CsPdH (Cmcm) by r²SCAN+rVV10 → gap slope with pressure 103 meV/GPa, computed gap slope with log volume -2.00 eV, computed least direct gap slope with log volume -2.00 eV, hydrostatic bulk modulus 19.4 GPa
triclinic Bi25O38 (P1) by r2SCAN → gap slope with pressure -15.6 meV/GPa, computed gap slope with log volume 0.63 eV, hydrostatic bulk modulus 40.4 GPa
monoclinic Ba3SrMg2Si4O14 (Cm) by r2SCAN → gap slope with pressure 63.2 meV/GPa, computed gap slope with log volume -5.75 eV, computed least direct gap slope with log volume -5.50 eV, hydrostatic bulk modulus 91.0 GPa
tetragonal Li4TcH5 (I4/m) by r2SCAN → gap slope with pressure 6.2 meV/GPa, computed gap slope with log volume -0.31 eV, computed least direct gap slope with log volume -1.52 eV, hydrostatic bulk modulus 50.9 GPa